Zr3O [P6322] by DFT-r2SCAN -> formation energy -1.51 eV/atom
Ti2Ge [Pnma, No. 62], (012) facet by DFT-r2SCAN -> surface energy 1.94 J/m2
inverse trirutile WCr2O6, u: Cr 3 by r2SCAN+U with 3 eV on Cr -> overpotential of oxygen evolution 0.51 V, free energy of the step from OH to O 1.74 eV, free energy of adsorbed OH 1.49 eV
MoSc3O6 [R-3, No. 148], (21-31) facet by DFT-r2SCAN -> ionization potential 3.68 eV
Zn2CdMgS4 [I-42m, No. 121] by DFT-r2SCAN -> bulk modulus 68 GPa
Sn7Ti16HfO48 [C2/m, No. 12] by r2SCANh -> magnetic moment 0.00 μB/atom
PdHf3C [Cmcm, No. 63], (130) facet by DFT-r2SCAN -> surface energy 1.97 J/m2
ZnAu2Hf [Fm-3m, No. 225], (111) facet by DFT-r2SCAN -> work function 4.77 eV
normal spinel Al2MgO4 by DFT-r2SCAN -> density 3.58 g/cm³, energy above competing phases -41 meV/atom, cohesive energy 6.15 eV/atom [experiment: density 3.58 g/cm³ (spinel), cohesive energy 6.101 eV per atom]
kyawthuite (BiSbO4) by DFT-r2SCAN (remark: no self-trapped carrier was found) -> electron self-trapping energy 0.00 eV, self-trapping energy of an electron on a metal or metalloid 0.00 eV
FePt8 [I4/mmm], (301) surface by DFT-r2SCAN -> surface energy 1.76 J/m2
AlMnPd2 [I4/mmm, No. 139] by DFT-PBEsol -> shear modulus 33 GPa, Young's modulus 93 GPa